Simulation summary

r2SCAN+rVV10 on r2SCAN geometries predicts that an additional sodium atom in the amorphous TiSi2O6 matrix (charge state q = +1, electron chemical potential at midgap, average over the cells' most stable sites) (remark: not checked against measurements; a learned potential made the glass) has a solution energy relative to bulk Na of -3.17 eV and a solution energy relative to a free Na atom of -4.31 eV.
r2SCAN+rVV10 predicts that an In monomer on bare TiN(100) (remark: this method missed its lab check on barriers; the program warned about an electronic state) has a lowest hopping diffusion barrier of 0.257 eV.
r2SCAN+rVV10 gives wurtzite AlN with Zn on 16.7% of the cation sites and Ti on 16.7% of the cation sites (stress-free, one quasi-random Al32Zn8Ti8N48 cell) (remark: this method missed its lab check) a thickness-extensional coupling factor squared, k_t² of 7.4 %.
LAK on r2SCAN geometries predicts that a Ga atom (neighbours O at 1.81, 1.87, 1.90 and 1.93 Å; nearest metal Zn at 2.94 Å; 3.75 Å from the defect) at an O vacancy (charge +2; the missing O was bonded to 1 In and 2 Ga; nearest metals In at 2.0 Å, Ga at 2.7 Å, Ga at 3.0 Å, Ga at 3.2 Å and Ga at 3.7 Å) in a-InGaZnO4 (low density, 4.75 g/cc) (remark: such values missed their lab check; a learned potential made the glass; includes a lasting rearrangement of the glass) has a ⁷¹Ga C_Q of 30.9 MHz and an asymmetry parameter of the nuclear quadrupole interaction of 0.61.
r2SCAN+rVV10 predicts that single copper adatom on suspended monolayer MoTe2 (1H polytype) without defects (at its final position after adsorption) has an atoms-in-molecules (AIM) charge on Cu of 0.16 e, a Hirshfeld moment on Cu of 0.16 μ_B, a total magnetisation of 1 μ_B, a distance of closest approach between Cu and Te atoms of 2.46 Å and a distance of closest approach between Cu and Mo atoms of 2.89 Å.
r2SCAN+rVV10 gives the initially bare anatase TiO2(101) surface at an adsorbed HF coverage of 3.4 nm⁻² (surface unit cell of 1.16 nm²) (remark: a rebuilt layer, which a real surface needn't reach) a Q_Bader (mean) of added H bound to 1 O of 0.63 e and a mean H-O bond length for added hydrogen bonded to 1 O of 0.966 Å.
ωB97M-V//ωB97X-D3(BJ) gives the gas-phase ion-pair formation e⁻ + Ga(NCO)2 → Ga(NCO)⁺ + NCO⁻ + e⁻ (remark: not checked against measurements) a reaction threshold energy from thermochemistry at 0 K of 8.32 eV.
PBE0-D3(BJ)//ωB97X-D3(BJ) gives the gas-phase dissociative electron attachment e⁻ + Cu(hfac)(vtms) → Cu(vtms) + hfac⁻ (hfac: hexafluoroacetylacetonato, vtms: vinyltrimethylsilane) (remark: not checked against measurements) a reaction threshold energy from thermochemistry at 0 K of 1.12 eV.
r2SCAN with HSE06 band edges predicts that a nitrogen atom occupying an oxygen lattice site (N_O) in hafnium oxide (#137) (using elemental reference phases for the atomic chemical potentials) (remark: not checked against measurements) has an E_form (EF at midgap) of 4.19 eV and a most stable charge state with the Fermi level at midgap of -1 e.
TASK on r2SCAN+rVV10 geometries gives a shorted FeCAP made of (111)-oriented Pca21 Hf0.5Zr0.5O2 and Ru(0001) electrodes (6 cation layers, ordered alloy, hcp Ru strained to match the film, abrupt interfaces, single domain, P referenced to cubic fluorite, 1/2 extra N per outermost cation at the top interface, P pointing away from that interface) (remark: the same calculation in HSE06 missed its lab check) an electron injection barrier at the electrode from which the polarization points away of 2.52 eV, an n-type SBH (polarization into the interface) of 2.41 eV, a Schottky barrier for holes ΦBp (P away from the contact) of 2.79 eV and a depth of the valence-band maximum below the electrode Fermi level (P toward the interface) of 2.90 eV.
rev-vdW-DF2 predicts that NH2NH on Br-precovered Mo(110) (6.2 Br/nm²) (1.12 nm² surface supercell) has a net QTAIM charge on the adsorbate of -0.46 e, a change in surface work function after adsorption of -0.29 eV and a highest harmonic wavenumber of the adsorbate of 3328 cm^-1.
PBE0-D3(BJ)//ωB97X-D3(BJ) gives Ru(PF3)4(g) dissociating to Ru(PF3)3(g) and PF3(g) (remark: not checked against measurements; a ground state's spin is unsure) a bond strength (BDE, 0 K) of 1.93 eV.
DFT (PBEsol) gives wurtzite GaN with Mg on 25% of the cation sites and Ta on 12.5% of the cation sites (stress-free, one quasi-random Ga30Mg12Ta6N48 cell, lowest unconstrained path found for polarization reversal in 48 formula units) (remark: not checked against measurements) a transition-state energy for polarization switching, relative to the initial polar state of 73.9 meV per formula unit.
rev-vdW-DF2 predicts that the band of the Si-H stretch of SiH bonded to three Si (2 modes per cell) at the reacting site after the step SbH3(g) → SbH2* + H* (at two bonded surface atoms (bare Si and bare Si)) on otherwise H-passivated (110) surface of Si (1.3 nm² supercell) (remark: the product may have lower forms) has an intensity-weighted ⟨ν̃_harm⟩ of 2065 cm^-1.
B3LYP-D4/C-PCM gives the third intermediate in the aqueous cleavage of the Sn-O bond of Sn(OH)3-OSn(OH)3 (a cluster model of SnO2) by oxalic acid (3 further explicit waters, etchant at 1 mol/L, a path on which the metal first binds the new group; at this point: with the bond whole and a new group other than water on the metal) a Sn–O(leaving group) distance of 2.147 Å.
harmonic transition-state theory on rev-vdW-DF2 gives the reaction Ti(Cp)* → Ti(cyclo[CCHCHCHCH])* + H* on Si-terminated C54-TiSi2(111) (remark: this method missed its lab check on barriers; the barrier may be too low, as DFT didn't follow the whole path) a lg(k_fwd/s⁻¹) at 200 °C of -5.7, a lg(k_fwd/s⁻¹) at 300 °C of -2.6, a lg(k_fwd/s⁻¹) at 400 °C of -0.4 and a log10 kb (s⁻¹ per site, unit coverages) at 300 °C of 2.4.